formula	symmetry	case	theory	result
MoTi	Cmmm	(010)-oriented surface, film thickness 11.7 Å	r2SCAN+SOC	workfunction 4.68 eV
B13C2	R-3m	neutral B vacancy (next to 2 C), 30-atom cell	DFT-LDA	density of electronic states g(E) within roughly 0.4 eV on either side of the Fermi level 0.139 states/eV per atom
Al3InN4	Cm	(010)-oriented surface, film thickness 8.0 Å	HSE06@PBE	calculated Eg 2.82 eV
Al4Co3Ru	P4/mmm	neutral Co antisite on the Al site (8-fold site), 32-atom supercell, elemental reference states	GGA-PBEsol	formation enthalpy 2.04 eV